ScAgCrWO8 (I-4m2)
functional: PET-MAD-S 1.6 (machine-learned potential)
average volume per atom: 13.1 Å3/atom

MoPd2 (Cmcm)
functional: MACE-MPA-0 (machine-learned potential)
average volume per atom: 15.4 Å3/atom